When the (010) face of orthorhombic MgZn4O5 (space group Immm) (film thickness 6.4 Å) is calculated with SevenNet-l3i5 (machine-learned potential), the surface energy is 0.60 J/m2.

We ran PBEsol on the (110) face of tetragonal Ta5W4 (space group I4/mmm) (film thickness 6.8 Å) and found that its surface energy is 3.05 J/m2.

When the (101) face of tetragonal Rb2Hg2SnI4 (space group I4/mmm) (film thickness 12.5 Å) is calculated with r2SCAN, the surface energy is 0.10 J/m2.

When the (111) face of cubic Pd6Zn2B (space group Fm-3m) (film thickness 13.7 Å) is calculated with WC (remark: doubtful: it includes the strain energy of another functional's geometry), the surface energy is 1.61 J/m2.

When the (010) face of monoclinic Ba2ZnNAs (space group P2_1/m) (film thickness 4.1 Å) is calculated with HSE06, the surface energy is 0.49 J/m2.

We ran LDA on the (100) face of tetragonal BaCo2Si2 (space group I4/mmm) (film thickness 7.8 Å) (remark: doubtful: it includes the strain energy of another functional's geometry) and found that its surface energy is 1.38 J/m2.

We ran PBEsol on the (001) face of B-Ta2O5 (film thickness 5.4 Å) and found that its surface energy is 1.66 J/m2.

When the (100) surface of HfCo2Al5 (space group I4/mmm) (5.9 Å film) is calculated with PET-OMat-S (machine-learned potential), the surface energy is 1.91 J/m2.

We ran HSE06 on the (010) face of orthorhombic Na3Sr2CaSb2Bi (space group Amm2) (film thickness 13.9 Å) (remark: doubtful: it includes the strain energy of another functional's geometry) and found that its surface energy is 0.63 J/m2.

When the (11-20) face of rhombohedral BaHfP2 (space group R-3m) (film thickness 3.9 Å) is calculated with PBEsol, the surface energy is 0.69 J/m2.

When the (11-20) face of rhombohedral Co4PtNi3 (space group R3m) (film thickness 6.3 Å) is calculated with r2SCAN, the surface energy is 2.23 J/m2.

We ran r2SCAN on the (100) surface of HfRu2Si2 (space group I4/mmm) (4.0 Å film) and found that its surface energy is 2.37 J/m2.

We ran SOGGA on the (11-20) face of hexagonal LaRu (space group P6_3/mmc) (film thickness 9.7 Å) (remark: doubtful: it includes the strain energy of another functional's geometry) and found that its surface energy is 1.15 J/m2.

When the (11-20) face of rhombohedral In5Te2SeS2 (space group R-3m) (film thickness 4.1 Å) is calculated with PBEsol, the surface energy is 0.23 J/m2.

When the (100) face of tetragonal LaNiGa3 (space group I-4m2) (film thickness 6.3 Å) is calculated with MACE-MPA-0 (machine-learned potential), the surface energy is 1.01 J/m2.

We ran MS-PBEl on the (11-20) surface of Pt2Ga2Al (space group P-3m1) (12.7 Å film) (remark: doubtful: it includes the strain energy of another functional's geometry) and found that its surface energy is 1.28 J/m2.

When the (001) surface of YNiIn2 (space group Cmcm) (7.3 Å film) is calculated with PET-OMat-S (machine-learned potential), the surface energy is 1.14 J/m2.

When the (010) surface of Ag2CdSiSSe3 (space group Cm) (12.2 Å film) is calculated with PBEsol, the surface energy is 0.40 J/m2.

We ran r2SCAN on the (11-20) face of rhombohedral AuInSn2 (space group R3m) (film thickness 8.7 Å) and found that its surface energy is 0.41 J/m2.

When the (010) face of orthorhombic HfCoSi (space group Pnma) (film thickness 3.8 Å) is calculated with HSE06 (remark: doubtful: it includes the strain energy of another functional's geometry), the surface energy is 2.61 J/m2.

When the (100) face of tetragonal WCoNi2 (space group I4/mmm) (film thickness 3.5 Å) is calculated with HSE03 (remark: doubtful: it includes the strain energy of another functional's geometry), the surface energy is 2.88 J/m2.

We ran r2SCAN on the (11-20) face of rhombohedral MgCd2Hg2Te5 (space group R3m) (film thickness 9.2 Å) and found that its surface energy is 0.24 J/m2.

When the (10-11) face of rhombohedral Rh3In4 (space group R-3m) (film thickness 11.5 Å) is calculated with r2SCAN, the surface energy is 1.39 J/m2.

We ran PBEsol on the (100) face of tetragonal LaInOSe2 (space group P4/nmm) (film thickness 6.1 Å) and found that its surface energy is 0.68 J/m2.